First-principles data

DD-RSH-CAM predicts that interstitial titanium (Ti_i) in cubic cadmium(II) telluride has a nearest-neighbour Ti–Te distance, charge state +3 of 2.72 Å, a nearest-neighbour Ti–Te distance, charge state +2 of 3.09 Å and a nearest-neighbour Ti–Cd distance, charge state +1 of 3.01 Å.